single interstitial Si atom in a-Ta₄N, geometry-optimized from the largest cavities, site average
functional: DFT (r2SCAN)
remark: a learned potential made the glass
q_Bader(Si) at the energy minimum: -1.09 e
volume of the Bader basin of Si at its resting site: 16.8 Å3
magnetic moment of Si at its equilibrium site: 0.0 μB
shortest Si–X distance (X = any atom), relaxed geometry: 2.40 angstrom